Simulation summary

| Compound | Symmetry | Functional | Short-range HFX fraction α_SR (tuned) [%] | Quadratic spread of the Wannier function used to tune the functional [Å²] |
|---|---|---|---|---|
| rhombohedral ordered Mg0.5Hg0.5Te | R3m | an optimally tuned hybrid (PBE-based) | 39.9 | 2.98 |
| chalcopyrite cadmium germanium phosphide | - | an optimally tuned hybrid (PBE-based) | 19.4 | 4.09 |
| orthorhombic barium carbonate | Pnma | an optimally tuned hybrid (PBE-based) | 34.6 | 1.83 |
| Mg3WO6 | P21/c | an optimally tuned hybrid (PBE-based) | 26.3 | 1.07 |
| Ag2BeSnTe4 | I-4 | an optimally tuned hybrid (PBE-based) | 30.3 | 3.20 |
| pyrochlore lutetium titanate | - | an optimally tuned hybrid (PBE-based) | 23.6 | 1.15 |
| B1 magnesium selenide | - | an optimally tuned hybrid (PBE-based) | 36.9 | 2.35 |
| tetragonal Hg2SnSe4 (mercury tin selenide) | I-4 | an optimally tuned hybrid (PBE-based) | 25.5 | 3.89 |
| Ag2InGaS4 | I-4 | an optimally tuned hybrid (PBE-based) | 27.1 | 2.12 |
| tetragonal KCdAs (potassium cadmium arsenide) | P4/nmm | an optimally tuned hybrid (PBE-based) | 23.4 | 4.04 |
| orthorhombic lithium bismuthate | Pccn | an optimally tuned hybrid (PBE-based) | 19.1 | 0.90 |
| β-CdP2 | P43212 | an optimally tuned hybrid (PBE-based) | 21.3 | 2.13 |
| CuAu-I Ga0.5Al0.5As | - | an optimally tuned hybrid (PBE-based) | 28.7 | 3.01 |
| monoclinic K2Y4Cu4Se9 (potassium yttrium copper selenide) | C2/m | an optimally tuned hybrid (PBE-based) | 39.2 | 2.52 |
| tetragonal ZnIn2SnP4 (zinc indium tin phosphide) | I-42m | an optimally tuned hybrid (PBE-based) | 22.0 | 3.44 |
| orthorhombic Cu2MgSiS4 | Pmn2_1 | an optimally tuned hybrid (PBE-based) | 25.7 | 3.41 |